First-principles data

Within rev-vdW-DF2, Nb_Ta in TaSi2(10-12) (Si-terminated, site depth 1.2 Å) is found to have a perpendicular height of niobium measured from the outermost atoms of the clean surface of -1.20 angstrom, a Nb off-centering distance of 0.02 angstrom, a Nb–Si nearest-neighbour distance of 2.57 angstrom, a Nb–Ta nearest-neighbour distance of 3.20 angstrom, a QTAIM charge of Nb of 0.80 e and a greatest distance moved by a host atom of 0.02 angstrom.

Si-terminated ZrSi2(021) with one Si atom in the surface plane replaced by Nb (axes labelled so that c < a < b) was studied in rev-vdW-DF2, where its perpendicular height of niobium measured from the outermost atoms of the clean surface equals 0.26 angstrom, its Nb off-centering distance equals 0.30 angstrom, its Nb–Si nearest-neighbour distance equals 2.52 angstrom, its Nb–Zr nearest-neighbour distance equals 2.92 angstrom, its QTAIM charge of Nb equals -0.07 e and its greatest distance moved by a host atom equals 0.12 angstrom.